compound & space group & system & functional & remark & result \\
\hline
CaMg6La & P-6m2 & - & r2SCAN-L & - & near-Fermi-level density of states (DOS, window half-width ≈ 0.4 eV) 0.742 states/eV per atom \\
AgCo & P-3m1 & Au replacing Ag (site 3 of 3), 4.17% Au substitution & GGA-PBEsol & - & near-Fermi-level density of states (DOS, window half-width ≈ 0.4 eV) 0.832 states/eV per atom; spin polarization ratio near the Fermi energy -57.42 %; net magnetic moment of the simulation cell (spin only) 38.21 μ_B; highest spin magnetic moment among all atomic sites 1.709 μ_B \\
PbCoIrO$_6$ & P312 & - & vdW-DF2 & doubtful: the cells may be in different spin or electronic states, so their differences needn't come from the stated change & near-Fermi-level density of states (DOS, window half-width ≈ 0.4 eV) 0.648 states/eV per atom \\
Sn$_3$Ge$_8$Si$_3$ & P1 & - & GGA-PBEsol & - & near-Fermi-level density of states (DOS, window half-width ≈ 0.4 eV) 0.101 states/eV per atom \\
SnZn$_4$La$_2$Ge$_3$ & P-4m2 & - & GGA-PBEsol & - & near-Fermi-level density of states (DOS, window half-width ≈ 0.4 eV) 0.425 states/eV per atom \\
Sn$_2$Ge$_3$ & C2 & Bi replacing Sn (next to 2 Ge and 2 Sn), 1/12 substitution & r²SCAN & - & near-Fermi-level density of states (DOS, window half-width ≈ 0.4 eV) 0.142 states/eV per atom \\
Zn$_2$Pd$_9$Pt & P4/mmm & Ag replacing Pd (site 1 of 4), 1/36 substitution & r²SCAN & - & near-Fermi-level density of states (DOS, window half-width ≈ 0.4 eV) 1.002 states/eV per atom \\
FeNi14Si & P4/mmm & neutral Si-on-Ni antisite (site 3 of 5), 32-atom cell & GGA-PBEsol & - & near-Fermi-level density of states (DOS, window half-width ≈ 0.4 eV) 1.289 states/eV per atom; spin polarization ratio near the Fermi energy -32.99 %; net magnetic moment of the simulation cell (spin only) 14.49 μ_B; highest spin magnetic moment among all atomic sites 2.721 μ_B \\
Sn$_2$Zn$_3$Pt$_2$ & P6$_3$/mmc & In replacing Zn (9-fold site), 1/18 substitution & optB88-vdW & - & near-Fermi-level density of states (DOS, window half-width ≈ 0.4 eV) 0.273 states/eV per atom \\
CdIn$_3$Mg$_4$ & P4/mmm & - & vdW-DF-cx & - & near-Fermi-level density of states (DOS, window half-width ≈ 0.4 eV) 0.378 states/eV per atom \\
Tl$_2$AgPdCl$_6$ & Fm-3m & neutral antisite Tl on the Ag sublattice, 40-atom host supercell & r2SCAN+SOC & - & near-Fermi-level density of states (DOS, window half-width ≈ 0.4 eV) 0.233 states/eV per atom \\
AlCu$_4$Ag$_2$ & R3m & Ni replacing Cu (site 3 of 4), 6.25% Ni substitution & DFT-LDA & - & near-Fermi-level density of states (DOS, window half-width ≈ 0.4 eV) 0.310 states/eV per atom \\
W$_2$V$_2$CN$_3$ & Fmm2 & neutral vanadium vacancy, 24-atom host supercell & HSE & - & near-Fermi-level density of states (DOS, window half-width ≈ 0.4 eV) 0.150 states/eV per atom \\
Ca3La3Pd4 & C2 & Pt substituting for Pd (site 1 of 3), 1 in 12 & GGA-PBEsol & - & near-Fermi-level density of states (DOS, window half-width ≈ 0.4 eV) 0.750 states/eV per atom \\
In$_3$ZrSc$_{12}$ & P4/mmm & - & r2SCAN+D3(BJ)-ATM & - & near-Fermi-level density of states (DOS, window half-width ≈ 0.4 eV) 1.327 states/eV per atom \\
SnIn$_6$Ca & P4/mmm & Mg replacing In (site 1 of 2), 1/24 substitution & r2SCAN+D3(BJ) & doubtful & near-Fermi-level density of states (DOS, window half-width ≈ 0.4 eV) 0.403 states/eV per atom \\